Simulation summary

Compound	Space group	Method	Permittivity at 633 nm (ε1)	Permittivity at 633 nm (ε2)
PrAuSn	P63mc	DFT (r2SCAN)	3.0	40